PBEsol gives AlMn2Zn [P4/mmm, tetragonal] (uniaxially strained by -0.8% along [001]) a volume of 12.7 A^3/atom.
PBE+D3(BJ) gives NbWMo2S8 [Pmm2] (-3% uniaxial strain along [100]) a longest Nb bond length in the first coordination shell of 2.456 Å and a mean ε_trans of 0.491 %.